First-principles data

With r²SCAN+rVV10, we obtain for N-doped 180° (100) domain wall (N on the O site) in the polar orthorhombic Pca2_1 phase of ZrO2 (with the tetragonal pattern reversed and the polar layers in register, charge -1, defect at (0.25, 0.25, 0.25) of the non-polar parent's cell, 4-fold O site, one defect per 51 Å² of wall) a minimum N bond length at the lowest-energy domain-wall site of 2.08 Å, a QTAIM (Bader) net charge of N at its lowest-energy position at the domain wall of -1.67 e, a d_min(N) in the preferred domain of 2.08 Å and a QTAIM (Bader) net charge of N in its favored domain of -1.68 e.